Computed values

According to PBE, TaMo2 [I4/mmm] has a N(E) within ~0.2 eV of EF of 0.435 states/eV per atom and a mean magnitude of the group velocity on the Fermi surface of 7.656 10⁵ m/s.

At the SCAN level, B2 NiAl [Pm3̄m, #221] shows a N(E) within ~0.2 eV of EF of 0.399 states/eV per atom and a mean magnitude of the group velocity on the Fermi surface of 7.537 10⁵ m/s.

At the PBEsol level, Pb₂Mg₂SeTe₃ [Pmmm, #47] shows a N(E) within ~0.2 eV of EF of 0.054 states/eV per atom.

According to PBE, HfAlC₂ [R3̄m, #166] (under biaxial strain of +2% in the (0001) plane, other dimensions fixed) has a N(E) within ~0.2 eV of EF of 0.531 states/eV per atom, a mean magnitude of the group velocity on the Fermi surface of 4.530 10⁵ m/s, a ΔE vs. the undeformed cell of 13.37 meV per atom and a mean in-plane normal stress in the tension-positive convention of 9.217 GPa.

At the PBEsol level, TiTaCo₃Al₃ [R3̄m, #166] shows a N(E) within ~0.2 eV of EF of 0.630 states/eV per atom.

According to PBE+D3(BJ), AuCuSn8 [C222] (+1% uniaxial strain along [010]) has a N(E) within ~0.2 eV of EF of 0.436 states/eV per atom, a ΔE vs. the undeformed cell of 0.361 meV per atom and a uniaxial stress σ (positive in tension) of 0.546 GPa.

According to r2SCAN+rVV10, A15 Nb₃Si [Pm3̄n, #223] has a N(E) within ~0.2 eV of EF of 1.230 states/eV per atom.

According to PBE+D3(BJ), NiAs-type MoN [P6₃/mmc, #194] has a N(E) within ~0.2 eV of EF of 0.464 states/eV per atom and a mean magnitude of the group velocity on the Fermi surface of 6.987 10⁵ m/s.

At the optB86b-vdW level, PdNiGe₂ [Pmn2₁, #31] (-1.6% isotropic strain within the (010) plane) shows a N(E) within ~0.2 eV of EF of 0.279 states/eV per atom, a ΔE vs. the undeformed cell of 3.133 meV per atom and a mean in-plane normal stress in the tension-positive convention of -2.018 GPa.

According to r2SCAN, CsSb [P6₃/mmc, #194] has a N(E) within ~0.2 eV of EF of 4.577 states/eV per atom, a mean magnitude of the group velocity on the Fermi surface of 0.866 10⁵ m/s and an energy per atom referenced to the P212121 structure of 1142 meV per atom.

At the PBE+D3 level, CdSnS₃ [R3m, #160] (uniaxial strain ∥ [11̄00]: +3%, transverse dimensions constant) shows a N(E) within ~0.2 eV of EF of 0.209 states/eV per atom.

According to r2SCAN, InB4Sb5 [Cm] has a N(E) within ~0.2 eV of EF of 0.060 states/eV per atom.